[perturbation theory for the dielectric response (r2SCAN)] Ba8CdSnSb6O24 (space group I-4m2): high-frequency dielectric constant ε_∞ used in the polaron model = 5.68
[perturbation theory for the dielectric response (r2SCAN)] Ba₄GaSb₃O₁₂ (space group I4₁/amd): high-frequency dielectric constant ε_∞ used in the polaron model = 6.32
[perturbation theory for the dielectric response (r2SCAN)] Ba₈InGaSb₆O₂₄ (space group I4̄m2): high-frequency dielectric constant ε_∞ used in the polaron model = 5.84
[r2SCAN] RhPO₄ (space group Imma): high-frequency dielectric constant ε_∞ used in the polaron model = 4.64, static dielectric constant ε_0 in the Fröhlich polaron model = 6.8